First-principles data

When the recoil ejection of F from the surface of H-passivated Si(111) (one H per top-layer Si) after substitution of F for H at 2.6 nm⁻² (outward normal impulse on an outermost fluorine atom bound to 1 surface silicon atom, 1.15 nm² simulation cell at 0 K) is calculated with r²SCAN molecular dynamics (remark: this method missed its lab check on differences between elements' cohesive energies), the recoil energy threshold is 6.53 eV and the threshold recoil energy as a multiple of the removal energy without relaxation is 1.12.

When the recoil ejection of SiCl3 from the surface of hydrogen-terminated Si0.5Ge0.5 (100)-(2×1) with singly capped dimer atoms, modified by adding 4.9 × 10¹⁴ cm⁻² of HCl (outward momentum normal to the surface imparted to the entire SiCl3 moiety, attached via 1 Si–Ge bond with its Si lying 1.18 Å beneath the topmost atom, 1.22 nm² simulation cell, 0 K) is calculated with r²SCAN molecular dynamics (remark: not checked against measurements; the threshold for a recoil of one of its atoms alone could be quite different), the recoil energy threshold is 3.86 eV and the threshold recoil energy as a multiple of the removal energy without relaxation is 1.41.

When the recoil ejection of H from the surface of initially adsorbate-free Cu(111) slab with H added at an areal density of 6.1 nm⁻² (momentum imparted along the outward normal to the topmost atom, H, held to the surface by 3 H-Cu bonds, 0.66 nm² surface cell at 0 K) is calculated with r²SCAN molecular dynamics (remark: this method missed its lab check on differences between elements' cohesive energies), the recoil energy threshold is 2.75 eV and the threshold recoil energy as a multiple of the removal energy without relaxation is 1.01.